First-principles data

aqueous [Hg(C3H2O4)(OH)(H2O)]⁻, T-shaped, singlet, ligand bound by 1 carboxyl O; ligand, in any protonation state: malonate by ωB97M-V/SMD//B3LYP-D4 with no outer waters -> Hg–O(carboxyl) Wiberg bond index 0.34, WBI(Hg–OH) 0.48